DFT results

formula	case	theory	lower bound on the magnitude of the TS imaginary frequency [cm^-1]
α-cristobalite SiO2(101) surface with 4.9 single silanol groups/nm²	reaction O-Zr(NEtMe)2(OH)* + H2O → O-Zr(NEtMe)(OH)2* + HNEtMe (co-reactant's ligand exchange; following O-H* + Zr(NEtMe)4 → O-Zr(NEtMe)3* + HNEtMe and then O-Zr(NEtMe)3* + H2O → O-Zr(NEtMe)2(OH)* + HNEtMe; the grafted Zr is bonded to one O and one OH of the surface), simulation box cross-sectional area: 1.63 nm2	r2SCAN+rVV10	574